Calculated properties

At the HSE06 level, Ba2SrTeO6 (No. 148) shows a total magnetic moment per atom of 0.00 μB per atom.

According to r2SCAN+rVV10, Cu3InSb2 (No. 63) has a total magnetic moment per atom of 0.00 μB per atom.

According to PBEsol, Pd48BP15 (No. 8) has a total magnetic moment per atom of 0.00 μB per atom.

At the r2SCAN level, Bi3Nb12WO36 (P1) shows a total magnetic moment per atom of 0.02 μB per atom.

At the r2SCAN level, Y11NiAl20O48 (No. 22) (remark: the magnetic order is undecided) shows a total magnetic moment per atom of 0.04 μB per atom.

According to r2SCAN, AgGe2Te3 (No. 12) has a total magnetic moment per atom of 0.00 μB per atom.

According to HSE06, ordered Cd0.8Zn0.2Se (No. 82) has a total magnetic moment per atom of 0.00 μB per atom.

At the r2SCAN+U level, orthorhombic CaMnO3 shows a total magnetic moment per atom of 0.00 μB per atom.